Simulation summary

| Compound | System | Functional | Remark | Total cross section for ionization by electron impact at 50 eV [Å²] | Total cross section for ionization by electron impact at 70 eV [Å²] | Total cross section for ionization by electron impact at 100 eV [Å²] | Total cross section for ionization by electron impact at 200 eV [Å²] | Total cross section for ionization by electron impact at 500 eV [Å²] | Total cross section for ionization by electron impact at 1000 eV [Å²] |
|---|---|---|---|---|---|---|---|---|---|
| gaseous Hf(NEtMe) | name: (ethylmethylamido)hafnium | binary-encounter-Bethe (BEB) theory on Hartree-Fock orbitals with an ωB97M-V threshold | not checked against measurements; Hartree-Fock's electronic state may differ from DFT's | 16.2 | 16.5 | 15.6 | 12.0 | 6.91 | 4.16 |
| gaseous Mo(C6H6) | name: (benzene)molybdenum | binary-encounter-Bethe (BEB) theory on Hartree-Fock orbitals with an ωB97M-V threshold | not checked against measurements; Hartree-Fock's electronic state may differ from DFT's | 22.1 | 22.5 | 21.3 | 16.5 | 9.50 | 5.72 |
| gaseous W(PF3)2 | name: bis(trifluorophosphine)tungsten | binary-encounter-Bethe (BEB) theory on Hartree-Fock orbitals with an ωB97M-V threshold | not checked against measurements; Hartree-Fock's electronic state may differ from DFT's | 14.0 | 15.6 | 16.0 | 13.9 | 8.82 | 5.54 |
| gaseous Ir(EtCp) | name: (ethylcyclopentadienyl)iridium | binary-encounter-Bethe (BEB) theory on Hartree-Fock orbitals with an ωB97M-V threshold | not checked against measurements; Hartree-Fock's electronic state may differ from DFT's | 21.8 | 22.8 | 22.1 | 17.5 | 10.3 | 6.22 |
| gaseous V(NMe2)2 | name: bis(dimethylamido)vanadium | binary-encounter-Bethe (BEB) theory on Hartree-Fock orbitals with an ωB97M-V threshold | not checked against measurements; Hartree-Fock's electronic state may differ from DFT's | 18.5 | 19.7 | 19.3 | 15.5 | 9.25 | 5.64 |
| gaseous Mo(CO)2(N2) | name: dicarbonyl(dinitrogen)molybdenum | binary-encounter-Bethe (BEB) theory on Hartree-Fock orbitals with an ωB97M-V threshold | not checked against measurements; Hartree-Fock's electronic state may differ from DFT's | 13.3 | 14.4 | 14.3 | 11.8 | 7.20 | 4.44 |
| gaseous W(CO)5(NCMe) | name: (acetonitrile)pentacarbonyltungsten | binary-encounter-Bethe (BEB) theory on Hartree-Fock orbitals with an ωB97M-V threshold | not checked against measurements; its ionization threshold is unsure; Hartree-Fock's electronic state may differ from DFT's | 22.6 | 24.7 | 24.7 | 20.6 | 12.6 | 7.76 |
| gaseous SiH3(NsBu2) | name: (di-sec-butylamino)silane (DSBAS) | binary-encounter-Bethe (BEB) theory on Hartree-Fock orbitals with an ωB97M-V threshold | not checked against measurements | 25.3 | 27.0 | 26.2 | 20.7 | 12.1 | 7.29 |
| gaseous Nb(SH)3 | name: tris(sulfanyl)niobium | binary-encounter-Bethe (BEB) theory on Hartree-Fock orbitals with an ωB97M-V threshold | not checked against measurements; Hartree-Fock's electronic state may differ from DFT's | 16.3 | 16.5 | 15.5 | 11.7 | 6.64 | 3.96 |
| gaseous Ti(C5Me5)(OMe)3 | name: trimethoxo(pentamethylcyclopentadienyl)titanium | binary-encounter-Bethe (BEB) theory on Hartree-Fock orbitals with an ωB97M-V threshold | not checked against measurements; Hartree-Fock's electronic state may differ from DFT's | 36.3 | 39.2 | 38.7 | 31.4 | 18.7 | 11.4 |
| gaseous Ru(allyl)2 | name: bis(allyl)ruthenium | binary-encounter-Bethe (BEB) theory on Hartree-Fock orbitals with an ωB97M-V threshold | not checked against measurements; Hartree-Fock's electronic state may differ from DFT's; a ground state's spin is unsure | 20.5 | 21.5 | 20.9 | 16.5 | 9.71 | 5.89 |
| gaseous HfBr | name: hafnium monobromide | binary-encounter-Bethe (BEB) theory on Hartree-Fock orbitals with an ωB97M-V threshold | not checked against measurements; its ionization threshold is unsure; Hartree-Fock's electronic state may differ from DFT's | 9.91 | 9.67 | 8.84 | 6.49 | 3.62 | 2.15 |
| gaseous Ru(CO)3(py) | name: tricarbonyl(pyridine)ruthenium | binary-encounter-Bethe (BEB) theory on Hartree-Fock orbitals with an ωB97M-V threshold | not checked against measurements; Hartree-Fock's electronic state may differ from DFT's | 22.8 | 24.8 | 24.8 | 20.6 | 12.6 | 7.74 |
| gaseous Nb(NtBu)H2 | name: (tert-butylimido)dihydridoniobium | binary-encounter-Bethe (BEB) theory on Hartree-Fock orbitals with an ωB97M-V threshold | not checked against measurements; Hartree-Fock's electronic state may differ from DFT's | 17.7 | 18.6 | 18.0 | 14.2 | 8.27 | 5.00 |
| gaseous Si(NC4H8) | name: (pyrrolidino)silicon | binary-encounter-Bethe (BEB) theory on Hartree-Fock orbitals with an ωB97M-V threshold | not checked against measurements | 15.2 | 15.7 | 15.0 | 11.6 | 6.71 | 4.04 |
| gaseous Al(MeCp) | name: (methylcyclopentadienyl)aluminium | binary-encounter-Bethe (BEB) theory on Hartree-Fock orbitals with an ωB97M-V threshold | not checked against measurements | 16.3 | 16.7 | 15.9 | 12.2 | 7.01 | 4.21 |
| gaseous La(iPrCp) | name: (isopropylcyclopentadienyl)lanthanum | binary-encounter-Bethe (BEB) theory on Hartree-Fock orbitals with an ωB97M-V threshold | not checked against measurements; its ionization threshold is unsure; Hartree-Fock's electronic state may differ from DFT's; a ground state's spin is unsure; spin-contaminated | 25.7 | 26.1 | 24.6 | 18.9 | 10.8 | 6.49 |
| gaseous BMeI | name: iodo(methyl)boron | binary-encounter-Bethe (BEB) theory on Hartree-Fock orbitals with an ωB97M-V threshold | not checked against measurements | 10.1 | 10.2 | 9.46 | 7.04 | 3.93 | 2.34 |
| gaseous ZnEt(NEt2) | name: (diethylamido)(ethyl)zinc | binary-encounter-Bethe (BEB) theory on Hartree-Fock orbitals with an ωB97M-V threshold | not checked against measurements | 20.1 | 21.4 | 21.0 | 17.0 | 10.3 | 6.37 |
| gaseous Ru(EtCp) | name: (ethylcyclopentadienyl)ruthenium | binary-encounter-Bethe (BEB) theory on Hartree-Fock orbitals with an ωB97M-V threshold | not checked against measurements; Hartree-Fock's electronic state may differ from DFT's | 22.2 | 23.3 | 22.5 | 17.9 | 10.5 | 6.37 |
| gaseous TiCl(NMe2)2 | name: chlorobis(dimethylamido)titanium | binary-encounter-Bethe (BEB) theory on Hartree-Fock orbitals with an ωB97M-V threshold | not checked against measurements; Hartree-Fock's electronic state may differ from DFT's | 20.4 | 21.8 | 21.3 | 17.0 | 10.1 | 6.11 |
| gaseous AlEtCl | name: chloro(ethyl)aluminium | binary-encounter-Bethe (BEB) theory on Hartree-Fock orbitals with an ωB97M-V threshold | not checked against measurements | 11.7 | 12.0 | 11.4 | 8.68 | 4.93 | 2.95 |
| gaseous Ir(MeCp)(cod) | name: (1,5-cyclooctadiene)(methylcyclopentadienyl)iridium | binary-encounter-Bethe (BEB) theory on Hartree-Fock orbitals with an ωB97M-V threshold | not checked against measurements; Hartree-Fock's electronic state may differ from DFT's | 36.8 | 38.9 | 37.8 | 30.0 | 17.6 | 10.7 |
| gaseous Nb(OMe)2 | name: dimethoxoniobium | binary-encounter-Bethe (BEB) theory on Hartree-Fock orbitals with an ωB97M-V threshold | not checked against measurements; Hartree-Fock's electronic state may differ from DFT's | 13.0 | 13.8 | 13.6 | 11.1 | 6.64 | 4.06 |